Simulation summary

| Formula | Space group | Theory | Result |
|---|---|---|---|
| monoclinic tungsten molybdenum oxide (WMo3O12) | Cm | DFT-HSE06 | computed lowest direct bandgap 3.08 eV |
| triclinic calcium nickel manganese oxide (CaNiMnO5) | P-1 | PBEsol, on the structure from r²SCAN+U | clamped-ion dielectric permittivity within GGA-PBEsol 8.1 |